SevenNet-l3i5 (machine-learned potential) run on Li4TiS4 in I-42m, tetragonal (remark: without LO-TO splitting) finished: ω_max(Γ) = 486 cm-1
PBEsol run on Sc4S in R-3m finished: lowest zone-center optical phonon frequency (negative if imaginary) = 80.75 cm-1